compound, symmetry, case, method, result
VCo3, Pm-3m, -, BLYP, "near-Fermi-level density of states (DOS, window half-width ≈ 0.4 eV) 0.988 states/eV per atom"
Ta4SnC2As, "P-6m2, #187", -, r²SCAN+SOC, "near-Fermi-level density of states (DOS, window half-width ≈ 0.4 eV) 0.371 states/eV per atom"
Ga2NAs, "Cm, #8", "neutral vacant Ga site (next to 1 N), 32-atom cell", PBEsol, "near-Fermi-level density of states (DOS, window half-width ≈ 0.4 eV) 0.164 states/eV per atom"
Sr3BiO6, "R-3, #148", "neutral Sr antisite on the Bi site (site 2 of 2), 40-atom cell", HSE06, "near-Fermi-level density of states (DOS, window half-width ≈ 0.4 eV) 0.815 states/eV per atom"
Pt2PdTeSe5, Cm, -, r²SCAN+D3(BJ), "near-Fermi-level density of states (DOS, window half-width ≈ 0.4 eV) 0.290 states/eV per atom; ΔE_mix vs. P-31m Pt2PdTe6 and P-31m Pt2PdSe6 7.253 meV/atom"
W7MoN8, P2, -, r2SCAN, "near-Fermi-level density of states (DOS, window half-width ≈ 0.4 eV) 0.498 states/eV per atom"
Ru, -, "Zr substitutional, 1 in 36", HSE06, "near-Fermi-level density of states (DOS, window half-width ≈ 0.4 eV) 0.626 states/eV per atom"
ZrTaSeTe3, P3m1, "neutral Te vacancy (site 2 of 3), 24-atom cell", HSE06+D3(BJ), "near-Fermi-level density of states (DOS, window half-width ≈ 0.4 eV) 0.480 states/eV per atom"
Hf2GaN, "R-3m, #166", -, optB88-vdW, "near-Fermi-level density of states (DOS, window half-width ≈ 0.4 eV) 0.350 states/eV per atom"
RhCuAl2, "Fm-3m, #225", -, TM, "near-Fermi-level density of states (DOS, window half-width ≈ 0.4 eV) 0.378 states/eV per atom"
La6GeBi2Te3, "C2/m, #12", -, HISS, "near-Fermi-level density of states (DOS, window half-width ≈ 0.4 eV) 0.300 states/eV per atom"
Zr5BSn3, "P6_3/mcm, #193", "neutral vacant Sn site, 36-atom cell", HSE06, "near-Fermi-level density of states (DOS, window half-width ≈ 0.4 eV) 0.548 states/eV per atom"
CeNi2, Fd-3m, -, HSE12s, "near-Fermi-level density of states (DOS, window half-width ≈ 0.4 eV) 1.103 states/eV per atom"
Cu5SbAs2Se8, "P1, #1", middle pair, r2SCAN, "near-Fermi-level density of states (DOS, window half-width ≈ 0.4 eV) 0.438 states/eV per atom"
Mn3Fe4, R3, "Pt substituting for Fe (site 2 of 2), 1 in 20", HISS, "near-Fermi-level density of states (DOS, window half-width ≈ 0.4 eV) 0.310 states/eV per atom; spin polarization P close to the Fermi level -18.55 %; total magnetic moment per cell 122 μ_B; maximum spin magnetic moment on a single atom 4.282 μ_B"
Ti2CoIn, "P-1, #2", -, BEEF-vdW, "near-Fermi-level density of states (DOS, window half-width ≈ 0.4 eV) 0.902 states/eV per atom"
Hf2Mo4CN5, "C2, #5", "neutral vacant Mo site (site 2 of 2), 36-atom cell", r2SCAN, "near-Fermi-level density of states (DOS, window half-width ≈ 0.4 eV) 0.327 states/eV per atom"
Sr3ScTi2O9, "P-3m1, #164", -, HSE06, "near-Fermi-level density of states (DOS, window half-width ≈ 0.4 eV) 0.336 states/eV per atom"
Ca2Zn3Ga4Sn, "P-4m2, #115", "neutral Sn antisite on the Ca site, 30-atom cell", BLYP, "near-Fermi-level density of states (DOS, window half-width ≈ 0.4 eV) 0.270 states/eV per atom"
Ba2IrCu, "R3m, #160", "Cu-site Au, 1 in 7", MVS, "near-Fermi-level density of states (DOS, window half-width ≈ 0.4 eV) 0.650 states/eV per atom"
Hf2TiNbSi8, "C222, #21", "Hf-site Ta, 1 in 8", BEEF-vdW, "near-Fermi-level density of states (DOS, window half-width ≈ 0.4 eV) 0.269 states/eV per atom"
Zr2AgZn6, "P6/mmm, #191", "neutral vacant Zr site, 27-atom cell", optB88-vdW, "near-Fermi-level density of states (DOS, window half-width ≈ 0.4 eV) 0.542 states/eV per atom"
Pd4NiCuSn2, "Pmmm, #47", -, HSE12s, "near-Fermi-level density of states (DOS, window half-width ≈ 0.4 eV) 0.298 states/eV per atom"
Ca2RuIr3Si4, "P-4m2, #115", "Ru-site Fe, 1 in 4", PBEsol, "near-Fermi-level density of states (DOS, window half-width ≈ 0.4 eV) 0.481 states/eV per atom"